Computed values

DFT-HSE06 run on KNO2 (P21/c), (001) surface, 16.8 Å film finished: calculated smallest valence-to-conduction band gap at the same k-point = 4.614 eV
DFT-PBEsol run on Ir₃Mn(111) (No. 221), 8.7 Å thick layer finished: electron work function = 5.44 eV
DFT-r2SCAN run on CuIr₂La₂ (No. 71) finished: near-Fermi-level density of states (DOS, window half-width ≈ 0.2 eV) = 0.564 states/eV per atom
AM05 run on Co₃RhMn₄(100) (No. 139), 6.1 Å thick layer finished: net magnetic moment μ = 2.27 μ_B/atom
DFT-PBEsol run on NiIr₄(100) (No. 87), 6.0 Å thick layer finished: near-Fermi-level density of states (DOS, window half-width ≈ 0.2 eV) = 1.516 states/eV per atom
DFT-PBEsol run on Fe2Ni3Al3 (Amm2) finished: theoretical density = 6.664 g/cm^3, nearest-neighbor distance averaged over all atoms = 2.427 Å, lattice constant a = 3.978 Å, lattice constant b = 8.039 Å, unit-cell parameter c = 5.746 Å, average distance between Fe and its 8 nearest neighbours = 2.459 Å
vdW-DF run on ordered Ga₀.₁₂₅Al₀.₈₇₅N (No. 38), neutral Ga antisite on the Al site (site 5 of 5), relative to the pure elements, supercell of 64 atoms (remark: doubtful: it includes the strain energy of another functional's geometry) finished: ΔEf = 2.99 eV
DFT-r2SCAN run on Ru₃FeBe₄Si₄ (No. 44) finished: volume = 10.8 Å3/atom
DFT-r2SCAN run on Pt₃Sb₂ (No. 72) finished: volume = 19.3 Å3/atom
HLE16 run on Sc2CrH6 (Fm-3m), (111) surface, 7.5 Å film finished: electron affinity χ = 3.24 eV
WC run on Nb2Mo (I4/mmm), (001) surface, 9.7 Å film (remark: doubtful: it includes the strain energy of another functional's geometry) finished: surface energy = 2.84 J m-2
PBEsol+SOC run on PtCo₂Si₂(100) (No. 127), 9.9 Å thick layer finished: electron work function = 4.91 eV
DFT-PBEsol run on Ti₄ZrHfN₆ (No. 8) finished: volume = 10.2 Å3/atom
DFT-r2SCAN run on Ir₉RuNb₂ (No. 123), neutral Ru antisite on the Nb site, supercell size: 48 atoms finished: near-Fermi-level density of states (DOS, window half-width ≈ 0.4 eV) = 0.731 states/eV per atom
r2SCAN-L run on Ni₃Mg₂B (No. 166), neutral Ni antisite on the Mg site, supercell size: 24 atoms finished: near-Fermi-level density of states (DOS, window half-width ≈ 0.4 eV) = 0.590 states/eV per atom
rev-vdW-DF2 run on Ti₂GeO₆ (No. 136), substitutional Bi on the Ti site, on 1 of 8 sublattice sites (remark: doubtful: it includes the strain energy of another functional's geometry) finished: substitution energy = 7.31 eV